DFT results

* amorphous SiO2 with 4.1 OH groups/nm², C atom (in a molecule with no bond to the surface; bonded to 3 H and Hf; C-Hf 2.24 Å) of intact adsorbed HfCp2Me2, adsorption density 0.69 nm⁻²: PBEsol ΔSCF on r2SCAN+rVV10 geometries (remark: not checked against measurements; one small patch, and a learned potential made the glass; the surface is metastable, as it has a lower form) core-level C 1s binding-energy shift (relative to C bonded to 3 H and Hf in gaseous HfCp2Me2) -0.54 eV